Computed values

Na1 S1 Se1 Y1 (space group R3m) by PBEsol -> ε$_s$ 13.7
MgCaO2 (space group R-3m), -2.4% biaxial strain in the (0001) plane, other dimensions held by r²SCAN -> ε$_s$ 11.2
Ga1 O4 Ta1 (space group F$\bar{4}$3m) by r2SCAN+D3(BJ) -> ε$_s$ 3.8
Sc1 Sr1 Te3 (space group C2/m) by PBEsol (remark: doubtful) -> ε$_s$ 18.6